Within PBEsol, SrAl₂Te₄ (strontium aluminum telluride) [P4/nbm] is found to have a direction-averaged hole mass m_h (harmonic mean) of 0.286 mₑ, a shear modulus (VRH average) of 17.08 GPa, a polycrystalline Young's modulus (Hill) of 42.59 GPa, a stiffness matrix element C11 of 41.55 GPa and a stiffness matrix element C12 of 18.90 GPa.